Simulation summary

CaZr2Co2 (I4/mmm)
functional: rev-vdW-DF2
density of states within about 0.2 eV of the Fermi energy: 0.821 states/eV per atom